r2SCAN+rVV10 predicts that the reaction O-H* + HfI4 → O-HfI3* + HI at a full inhibitor layer of trimethoxy(propyl)silane (bound by Si(nPr)(OMe)3 + H* → SiC5H13O2* + CH4O; 2.8 per nm²) on a-SiO₂ with a surface OH coverage of 4.1 per nm² (lateral cell area: 1.45 nm²) (remark: not checked against measurements; one patch of a glass that a learned potential made; the slab has a lower form) has an apparent barrier (transition state vs. separated reactants) of 1.33 eV, an Ea from the adsorbed state of 1.84 eV, a shift of the transition-state energy by the inhibitor, inhibited less uninhibited surface, each at its best site of 2.14 eV, an energy change of reaction from isolated reactants to adsorbed products of 1.32 eV and a reaction energy between isolated reactants and isolated products of 0.76 eV.
LAK gives Cl on O's site in a stack of amorphous SiO2 between Mo(110) electrodes with 1.8 more O per nm² (8.7 Å from the electrode's outer plane at interface 1, in the amorphous SiO2, at a site bonded to 2 Si, 8.9×10¹³ per cm²) (remark: one site in one model; the defect moves or rebonds away from this site; another charge is nearly as low) a stable charge state for EF at the electrode Fermi level of 0.00 e, a defect-induced gain in Bader electrons of the electrode of -0.04 and a qB(Cl), the net Bader charge of -0.79 e.
r2SCAN+rVV10//rev-vdW-DF2 gives the breakup of surface-bound SiHBr into surface-bound SiBr and H fragments on (021)-oriented, Si-terminated C49 TiSi₂ (crystal axes chosen so that a < c < b) (remark: the same calculation in rev-vdW-DF2 missed its lab check) a reaction barrier measured from the adsorbed reactant of 0.36 eV.
DD-PBE0 on r2SCAN geometries gives an interstitial metal atom, Mg, in organosilicate low-k dielectric (SiCOH) with [CH3]/[Si] = 2/3 (q = 0, average of the lowest-energy sites of the cells) (remark: not checked against measurements; the glass is a bond-switching model) a solution energy referenced to the isolated Mg atom of -0.36 eV.
r2SCAN + Boltzmann transport with a constant relaxation time gives C40 NbSi₂ (P6₂22) (r²SCAN geometry) (remark: this method missed its lab check on Hall coefficients for a constant mean free path; the mean Hall coefficient's sign depends on the scattering that is assumed) a low-field ordinary Hall constant at 295 K for a field applied along the a direction (positive if hole-like) of -2.08 ×10⁻¹⁰ m³/C, an ordinary weak-field Hall coefficient at 295 K with the field along the c axis (negative for electron-like carriers) of 3.05 ×10⁻¹⁰ m³/C and an orientationally averaged weak-field ordinary Hall coefficient at 295 K of -0.372 ×10⁻¹⁰ m³/C.
PBEsol ΔSCF on r2SCAN+rVV10 geometries predicts that a surface Mg atom (bonded to H and 5 O; 0.1 Å above the adsorbate-free surface's top heavy atom; one of 3 alike) beside reacted trisilylamine (rearranged) on bare MgO (100) substrate (adsorption density 0.71 nm⁻²) (remark: its lab check passed, but had no case like this; other products may be lower) has a magnesium 2p3/2 core-electron binding energy shift (ΔCEBE) from the same level in the substrate of 0.40 eV.
optB86b-vdW on r2SCAN geometries gives a substitutional tungsten atom in cubic Nb (Im3̄m) (remark: not checked against measurements) a W defect formation energy (reference: elemental bulk W) of -0.08 eV.
PBE0-D3(BJ)//ωB97X-D3(BJ) gives the gas-phase DEA reaction TeO₂(OH)₂ + e⁻ → TeO(OH)₂⁻ + O (remark: not checked against measurements) a thermochemical threshold Eth(0 K) of 0.84 eV.
collision-limit rate theory on r2SCAN-D4//ωB97X-D3(BJ) gives the gas-phase ligand exchange ScBr3 + AlH(CH3)2 → ScHBr2 + Al(CH3)2Br (remark: not checked against measurements; no saddle was found, and the real rate may be far lower; the pair may be trapped as a complex) a log10 of an upper limit on the rate constant (cm³ molecule⁻¹ s⁻¹) at 100 °C in the high-pressure limit of -16.6, a log10 of an upper limit on the rate constant (cm³ molecule⁻¹ s⁻¹) at 200 °C in the high-pressure limit of -14.8, a log10 of an upper limit on the rate constant (cm³ molecule⁻¹ s⁻¹) at 300 °C in the high-pressure limit of -13.7 and a log10 of an upper limit on the rate constant (cm³ molecule⁻¹ s⁻¹) at 400 °C in the high-pressure limit of -12.8.
scalar-relativistic PBE0 predicts that an isolated pair of neutral Cl and Sc atoms (lowest electronic state found, relative to the separate atoms) (remark: not checked against measurements) has a potential energy of interaction with the atoms 0.45 Å apart of 1074.2 eV, a potential energy of interaction with the atoms 0.5 Å apart of 808.4 eV, a potential energy of interaction with the atoms 0.6 Å apart of 488.0 eV, a potential energy of interaction with the atoms 0.7 Å apart of 314.2 eV, a potential energy of interaction with the atoms 0.8 Å apart of 198.1 eV and a potential energy of interaction with the atoms 0.9 Å apart of 123.1 eV.
transition-state theory on optB88-vdW//r2SCAN+rVV10 predicts that methylsilane adsorbed on Ge(100) (2×1) reconstructed surface with every dimer atom capped by one H (lateral cell area: 1.28 nm²) (remark: not checked against measurements) has a common logarithm of k_des in s⁻¹ for the molecularly adsorbed species leaving intact at 150 °C of 12.4 and a common logarithm of k_des in s⁻¹ for the molecularly adsorbed species leaving intact at 250 °C of 12.9.
r2SCAN-D4/SMD//B3LYP-D4 predicts that the aqueous reaction with reactants HF and SiF₂(OH)(OSiF₃) and products SiF₄ and SiF₂(OH)₂ (solutes in molecular (undissociated) form, 1 M in pure water, implicit solvation only) (remark: checked against only a few measurements; the continuum hydrates HF too weakly) has a free energy of reaction ΔGr (T = 25 °C) of -25.5 kJ/mol.
rev-vdW-DF2 predicts that the NH adlayer on the Al-terminated RuAl(100) surface (simulation cell of 1.07 nm² in the surface plane) (remark: not checked against measurements) has an average formation energy per adsorbate at a coverage of 0.9 nm⁻², relative to gas-phase NH₃ and H₂ of -0.24 eV, an average formation energy per adsorbate at a coverage of 3.7 nm⁻², relative to gas-phase NH₃ and H₂ of -0.44 eV, an average formation energy per adsorbate at a coverage of 5.6 nm⁻², relative to gas-phase NH₃ and H₂ of -0.45 eV, an average formation energy per adsorbate at a coverage of 7.4 nm⁻², relative to gas-phase NH₃ and H₂ of -0.41 eV, an average formation energy per adsorbate at a coverage of 9.3 nm⁻², relative to gas-phase NH₃ and H₂ of -0.39 eV and an average formation energy per adsorbate at a coverage of 11.2 nm⁻², relative to gas-phase NH₃ and H₂ of -0.40 eV.
DFT-r2SCAN predicts that a-In-Ga-Zn-O (In:Ga:Zn = 2:1:3) containing an O_i defect (charge -1, with O bonded to Zn at 1.99 Å, In at 2.23 Å, In at 2.28 Å, In at 2.43 Å) (remark: a learned potential made the glass) has a net Bader charge of that oxygen atom of -1.01 e.
r2SCAN+rVV10 gives an inhibitor layer of phenylphosphonic acid (bound by PhPO3H2 → PC6H6O3* + ½ H2) on bare Cu(111) (1.48 nm² cell, 0.7 molecules per nm²) an average O-Cu distance in the surface bonds of 1.99 angstrom, a Bader charge of the largest adsorbed moiety of a molecule, averaged over the molecules of -0.67 e and a change in the cell's dipole moment from the uninhibited surface (positive if its positive end points outward) of 0.50 e Å.
RPBE ΔSCF on r2SCAN+rVV10 geometries predicts that an Al atom (in CH3Al; bonded to C, and to 3 Co of the surface) of reacted AlMe3 (split into CH3Al (on Co) and 2 × CH3 (on Co)) on adsorbate-free Co(0001) (adsorption density 1.19 nm⁻²) (remark: not checked against measurements; other products may be lower) has a core-level Al 2p3/2 binding-energy shift (relative to Al bonded to 3 C in gaseous AlMe3, after adding the adsorbate-free surface's work function) of -2.01 eV.